## clean Si(001)-2×1 at an in-plane strain of −3.0%, neutral N atom on Si's site, surface supercell of 2.22 nm²
RPBE//r2SCAN+rVV10 results
remark: r2SCAN+rVV10 missed its lab check; includes a rearrangement of the surface
segregation energy from the ninth atomic layer to the top atomic layer (negative if favourable): -1.91 eV
segregation energy from the ninth atomic layer to the third atomic layer (between the dimer rows) (negative if favourable): -0.01 eV
segregation energy from the ninth atomic layer to the third atomic layer (under a dimer row) (negative if favourable): -1.21 eV
segregation energy from the ninth atomic layer to the fourth atomic layer (between the dimer rows) (negative if favourable): -0.07 eV
segregation energy from the ninth atomic layer to the fourth atomic layer (under a dimer row) (negative if favourable): -1.21 eV
segregation energy from the ninth atomic layer to the sixth atomic layer (negative if favourable): -0.11 eV